Calculated properties

compound & space group & case & functional & remark & result \\
\hline
MgCd3S4 & R3m & uniaxially strained by +1.6% along [0001] & MACE-MPA-0 (machine-learned potential) & - & volume 25.7 Å³/atom \\
In2PAs & P3m1 & P3m1-ordered, unlike-pair fraction 33% & PBEsol & - & volume 26.6 Å³/atom \\
TlLiTi4O8 & F-43m & - & MACE-MPA-0 (machine-learned potential) & - & lowest optical phonon at the zone centre (negative if imaginary) 99.23 cm⁻¹ \\
titanium monosilicide & Cmmm & uniaxially strained by +1% along [001] & PBE & - & volume 14.6 Å³/atom \\
orthorhombic potassium niobium oxide & - & under +1.5% shear between [100] and [010] & PBEsol & - & shortest distance from K to its first shell of neighbours 2.738 Å \\
BaSrHf2Pt4Bi4 & R3m & - & PBEsol & - & volume 26.1 Å³/atom \\
BST50 & P4/mmm & - & LDA & - & mean electron mass 0.55 m_e \\
Sr2HfTiO6 & P4/mmm & - & PBEsol & - & mean electron mass 0.61 m_e \\
Rb5AuSe3 & P-62m & - & PET-MAD-S 1.6 (machine-learned potential) & - & lowest optical phonon at the zone centre (negative if imaginary) 16.87 cm⁻¹ \\
SnSi4C2Ge3 & Cm & uniaxially strained by -1% along [001] & GFN1-xTB (tight binding) & - & density of states within about 0.2 eV of the Fermi level 0.165 states/eV per atom; energy relative to the unstrained cell 0.996 meV/atom; uniaxial stress, positive in tension -1.833 GPa \\
Ge3Si11 & R3m & - & PBEsol & - & elastic Debye temperature 535.2 K \\
Sn5STe4 & I4/mmm & - & AM05 & without LO-TO splitting & top optical phonon 178 cm-1 \\
ScGaN2 & P3m1 & (11-20) plane strained biaxially by +1.5% & PBEsol & - & lowest optical phonon at the zone centre (negative if imaginary) 140.6 cm⁻¹; mean electronic relative permittivity 6.638; long-wavelength refractive index (mean over directions) 2.576 \\
CuSe & P4/nmm & +0.8% uniaxial strain along [110] & PBE+D3(BJ) & - & density of states within about 0.2 eV of the Fermi level 0.684 states/eV per atom; mean Fermi velocity 4.685 10⁵ m/s; energy relative to the unstrained cell 0.170 meV/atom; uniaxial stress, positive in tension 0.479 GPa \\
RbAgF3 & I4/mcm & lattice fixed to that of CsAgF3 & r2SCAN & - & density of states within about 0.2 eV of the Fermi level 0.227 states/eV per atom \\
AlCNi3 & Pm-3m & +1.5% uniaxial strain along [110] & PBEsol & - & calculated band gap 0.00 eV \\